Computed values

| compound | space group | case | method | remark | result |
|---|---|---|---|---|---|
| W<sub>3</sub>ReO<sub>12</sub> | P4/mmm | hydrogen-for-oxygen substitution (site 2 of 5), 1 of 24 replaced | DFT-PBE | - | mean density of states in a window of roughly ±0.4 eV centred on E<sub>F</sub> 0.152 states/eV per atom |
| NaAuF<sub>4</sub> | I4/mcm | - | PET-MAD-S 1.6 (machine-learned potential) | - | heat of formation -1.92 eV/atom |
| WAl<sub>12</sub> | Im-3 | neutral tungsten-on-aluminum antisite defect, supercell of 26 atoms | DFT-PBE | - | average outward relaxation of the first-neighbor shell around the defect -0.033 Å; maximum atomic displacement in the host lattice 0.119 Å |
| ordered Hf<sub>0.5</sub>Ti<sub>0.5</sub>O<sub>2</sub> | C2/m | (100) slab, film 15.0 angstroms in thickness | WC | - | valence band maximum below the vacuum level 5.78 eV |
| Cu | - | thin (0001)-oriented layer, around 8 angstroms thick, outermost copper swapped out for palladium | DFT-r2SCAN | - | mean density of states in a window of roughly ±0.2 eV centred on E<sub>F</sub> 0.390 states/eV per atom |
| Pb2Si3C5 | C2 | (100) surface, 7.5 Å film | HSE06@PBE | - | conduction band minimum below the vacuum level 3.30 eV |
| InAlO<sub>3</sub> | Cc | - | MACE-MPA-0 (machine-learned potential) | - | bulk modulus B 83 GPa |
| K2PtCl6-type Rb<sub>2</sub>WCl<sub>6</sub> | - | - | r2SCAN+rVV10 | - | mean density of states in a window of roughly ±0.2 eV centred on E<sub>F</sub> 1.187 states/eV per atom |
| Ge5Si | R3 | neutral Ge interstitial, 24-atom cell, Si-rich | SCAN | doubtful: it includes the strain energy of another functional's geometry | E<sub>f</sub> 2.89 eV |
| ordered Ga<sub>0.4</sub>Al<sub>0.6</sub>P<sub>0.4</sub>As<sub>0.6</sub> | Cm | (010) slab, film 7.9 angstroms in thickness | SCAN | - | conduction band minimum below the vacuum level 4.21 eV |
| ordered Cs<sub>0.5</sub>Rb<sub>0.5</sub>H | R-3m | (11-20) slab, film 4.4 angstroms in thickness | DFT-PBE | - | surface energy per unit area 0.17 J/m² |
| In2SeS | Pmn21 | - | PBE0 | doubtful: it includes the strain energy of another functional's geometry | formation energy referenced to the Pnnm phases of InS and InSe 5.007 meV atom⁻¹ |
| ordered Ta<sub>0.5</sub>Nb<sub>0.5</sub>As<sub>0.5</sub>P<sub>0.5</sub> | Pc | molybdenum-for-niobium substitution, 1 of 8 replaced | PET-OMat-S+D3(BJ) (machine-learned potential) | - | substitution energy E<sub>sub</sub> 0.96 eV |
| ordered GaTe<sub>0.5</sub>Se<sub>0.5</sub> | P-3m1 | freestanding sheet, 1 monolayer | PBE+D4 | - | cleavage energy 0.35 J/m² |
| BN | - | oxygen-for-nitrogen substitution in a sheet, 1 of 16 replaced | TPSS | - | calculated ε(lowest unoccupied) − ε(highest occupied) 0.000 eV |
| Cd2TiSnO6 | R3 | - | DFT-r2SCAN | - | hole effective mass (harmonic mean over directions) 1.346 m0 |